DFT results

Calculations on aqueous [TaOF(OH)4]²⁻ (octahedral, singlet) with ωB97M-V/SMD//B3LYP-D4 with no outer waters yield an IAO net charge q(Ta) of 1.88 e, an IAO-derived charge of ligand F of -0.72 e, an average IAO charge per hydroxide ligand of -0.56 e, an intrinsic atomic orbital (IAO) partial charge of the oxo ligand of -0.91 e and an IAO charge on the most positive H of 0.379 e.